Computed values

At the DFT (r2SCAN) level, a Zn atom (bonded to 4 O; 2.44 Å from the defect) at interstitial H (charge +1; as a hydroxyl; nearest metals Zn at 2.4 Å, Zn at 2.4 Å, In at 2.6 Å, Zn at 2.7 Å and In at 2.9 Å) in InGaZnO4 (amorphous, quench rate = 3 K/ps) (remark: not checked against measurements; a learned potential made the glass; without the cell's charged background, about 0.2 eV higher per unit of positive charge; with the core hole its sign may differ) shows an initial-state Zn 1s core-level shift (CLS) from the mean Zn binding energy in the defect-free film of 0.18 eV and a Zn 1s BE shift (initial state only, same atom, defective minus pristine) of 0.21 eV.